DFT results

bare TiSi₂(001) in the C54 phase, HfCl4 adsorbed on a full inhibitor layer of acetic acid (bound by AcOH → C2H3O2* + H*; 3.2 per nm²), less one molecule per cell,, 1.57 nm² periodic slab model by transition-state theory on rev-vdW-DF2//r²SCAN+rVV10 (remark: not checked against measurements; the slab has a lower form; with estimated vibrations) -> Arrhenius activation energy of molecular desorption at 250 °C 2.07 eV, log10 of the molecular desorption rate constant in s⁻¹ at 150 °C -7.1, log10 of the molecular desorption rate constant in s⁻¹ at 250 °C -2.3, log10 of the molecular desorption rate constant in s⁻¹ at 350 °C 0.9
a-TiO₂ slab with 4.1 surface OH per nm², tetrakis(dimethylamido)molybdenum adsorbed, 1.46 nm² periodic slab model by transition-state theory on HSE06-D3(BJ)//r²SCAN+rVV10 (remark: not checked against measurements; an electron probably moves on adsorption; one patch of a glass that a learned potential made) -> Arrhenius activation energy of molecular desorption at 250 °C 2.31 eV, log10 of the molecular desorption rate constant in s⁻¹ at 150 °C -5.7, log10 of the molecular desorption rate constant in s⁻¹ at 250 °C -0.4, log10 of the molecular desorption rate constant in s⁻¹ at 350 °C 3.1, log10 of the molecular desorption rate constant in s⁻¹ at 450 °C 5.7
model SiOCH: methylated a-SiO₂, 2.8 Si-CH₃ nm⁻², 1.4 OH nm⁻², bis(2,4-dimethylpentadienyl)ruthenium adsorbed, 1.45 nm² periodic slab model by transition-state theory on rev-vdW-DF2//r²SCAN+rVV10 (remark: not checked against measurements; one patch of a glass that a learned potential made; the slab may have a lower form) -> Arrhenius activation energy of molecular desorption at 250 °C 0.65 eV, log10 of the molecular desorption rate constant in s⁻¹ at 150 °C 10.3, log10 of the molecular desorption rate constant in s⁻¹ at 250 °C 11.8, log10 of the molecular desorption rate constant in s⁻¹ at 350 °C 12.8
amorphous Si₃N₄ with surface densities of 4.3 NH₂ and 4.3 NH per nm², MoCl5 adsorbed on a full inhibitor layer of benzoic acid (bound by PhCOOH + NH2* → C7H5O2* + NH3; 4.3 per nm²), less one molecule per cell,, 1.16 nm² periodic slab model by transition-state theory on rev-vdW-DF2//r²SCAN+rVV10 (remark: not checked against measurements; one patch of a glass that a learned potential made; the slab has a lower form; with estimated vibrations) -> Arrhenius activation energy of molecular desorption at 400 °C 0.47 eV, log10 of the molecular desorption rate constant in s⁻¹ at 250 °C 12.0, log10 of the molecular desorption rate constant in s⁻¹ at 400 °C 13.0
a-Ta₂O₅ slab with 4.7 surface OH per nm², MoCl5 adsorbed on a full inhibitor layer of ethanol (bound by EtOH + OH* → C2H5O* + H2O; 4.7 per nm²), less one molecule per cell,, 1.27 nm² periodic slab model by transition-state theory on rev-vdW-DF2//r²SCAN+rVV10 (remark: not checked against measurements; it binds more strongly between the inhibitors; one patch of a glass that a learned potential made; rates may be too high at low temperature; the slab has a lower form; with estimated vibrations) -> Arrhenius activation energy of molecular desorption at 400 °C 0.80 eV, log10 of the molecular desorption rate constant in s⁻¹ at 250 °C 9.2, log10 of the molecular desorption rate constant in s⁻¹ at 400 °C 11.0, log10 of the molecular desorption rate constant in s⁻¹ at 550 °C 12.0
pristine TiN(100), bis(ethylcyclopentadienyl)ruthenium adsorbed on a full inhibitor layer of butanal (bound by butanal → C4H7O* + ½ H2; 5.6 per nm²), 1.78 nm² periodic slab model by transition-state theory on optB88-vdW//r²SCAN+rVV10 (remark: not checked against measurements; with estimated vibrations) -> Arrhenius activation energy of molecular desorption at 250 °C 0.95 eV, log10 of the molecular desorption rate constant in s⁻¹ at 150 °C 6.9, log10 of the molecular desorption rate constant in s⁻¹ at 250 °C 9.1, log10 of the molecular desorption rate constant in s⁻¹ at 350 °C 10.6
clean (0001) facet of Co, butanal adsorbed, 0.84 nm² periodic slab model by transition-state theory on optB88-vdW//r²SCAN+rVV10 (remark: not checked against measurements) -> Arrhenius activation energy of molecular desorption at 250 °C 0.97 eV, log10 of the molecular desorption rate constant in s⁻¹ at 150 °C 6.4, log10 of the molecular desorption rate constant in s⁻¹ at 250 °C 8.6, log10 of the molecular desorption rate constant in s⁻¹ at 350 °C 10.1, log10 of the molecular desorption rate constant in s⁻¹ at 450 °C 11.2
clean (110) facet of Mo, bis(acetylacetonato)dioxomolybdenum adsorbed on a full inhibitor layer of butanethiol (bound by BuSH → C4H9S* + ½ H2; 5.9 per nm²), less one molecule per cell,, 1.54 nm² periodic slab model by transition-state theory on r²SCAN+rVV10 (remark: not checked against measurements; with estimated vibrations) -> Arrhenius activation energy of molecular desorption at 250 °C 0.75 eV, log10 of the attempt frequency for molecular desorption in s⁻¹ at 250 °C 18.6, log10 of the molecular desorption rate constant in s⁻¹ at 150 °C 9.6, log10 of the molecular desorption rate constant in s⁻¹ at 250 °C 11.3, log10 of the molecular desorption rate constant in s⁻¹ at 350 °C 12.5